Compound & Symmetry & Case & Method & Remark & Result \\
\hline
delafossite AgInO2 & R-3m & interstitial O & DFT-HSE06 & - & transition level ε(+/0) measured from the VBM 0.38 eV; transition level ε(+/0) measured down from the CBM 1.24 eV; transition level ε(0/-) measured from the VBM 1.57 eV; transition level ε(0/-) measured down from the CBM 0.05 eV \\
NbTaCu6Se8 & F-43m & substitutional Pr impurity at the Cu site & r²SCAN with HSE06 band edges & further charges may be stable & zero-phonon line (ZPL) for electron capture at q = +2 1.56 eV; lattice relaxation energy for electron capture by the +2 charge state 0.18 eV; mean phonon energy ħω for electron capture at q = +2 21 meV; S (Huang–Rhys, lower bound) for e⁻ capture at q = +2 8.4; classical barrier for nonradiative electron capture in the +2 charge state 2.67 eV; photoluminescence peak energy for radiative recombination of a conduction-band electron with the defect in charge state +2 1.38 eV \\
Sr$_{6}$In$_{2}$N (111) & Fm$\bar{3}$m & outermost layer Sr$_{3}$In, subsurface N & DFT-r2SCAN & - & tensile surface stress τ averaged over in-plane directions 0.1 N/m \\
CuGaTeS & Cc & Si$_\text{Ga}$ & r²SCAN with HSE06 band edges & - & number of unpaired electrons in the +1 charge state 0.00; number of unpaired electrons in the 0 charge state 1; number of unpaired electrons in the -1 charge state 0.00 \\
ScPtIn (11$\bar{2}$0) & P$\bar{6}$2m & outermost layer 2 Sc, subsurface In & DFT-r2SCAN & - & work function 3.78 eV \\
Fe$_{2}$AuAl$_{3}$ (001) & P4/mmm & outermost layer a half layer of Au, subsurface Al & DFT-r2SCAN & - & change in distance of the outermost Au atoms from the slab midplane on relaxation -0.16 Å \\
cubic indium(III) oxide & - & Mg$_\text{In}$-Mo$_\text{In}$ pair & DFT-HSE06 & - & transition level ε(2+/+) measured from the VBM 1.98 eV; transition level ε(2+/+) measured down from the CBM 0.63 eV \\
AgBS2 & R3c & Si on B's site, in the growth that favours it most & r²SCAN with HSE06 band edges & - & formation energy at the VBM for charge state +1 0.71 eV; formation energy at the VBM for charge state 0 2.26 eV; formation energy at the VBM for charge state -1 2.90 eV \\
AgSbSO$_{2}$F$_{6}$ (010) & P2$_{1}$/c & outermost layer O (out of SO), subsurface F, F, O, S (out of SO) and 2 F, from the bulk band edges & DFT-r2SCAN & - & EA 5.41 eV \\
Mg2HgCdS4 & I-42m & Li on Hg's site, in the growth that favours it most & r²SCAN with HSE06 band edges & - & formation energy at the VBM for charge state +1 0.81 eV; formation energy at the VBM for charge state 0 1.09 eV; formation energy at the VBM for charge state -1 1.68 eV \\
monazite-type bismuth(III) arsenate & - & V$_\text{O}$, Wyck. 4e, frac. coords 0.36 0.6 0.03, defect's lowest-energy growth limit & r²SCAN with HSE06 band edges & - & formation energy at the VBM for charge state +2 -3.70 eV; formation energy at the VBM for charge state +1 -1.38 eV; formation energy at the VBM for charge state 0 0.72 eV; formation energy at the VBM for charge state -1 4.81 eV; formation energy at the VBM for charge state -2 7.41 eV \\
Hf3SiO8 & I-42m & (112) surface, ending in O over O and 2 O, from the bulk band edges & DFT-r2SCAN & - & EA 2.32 eV \\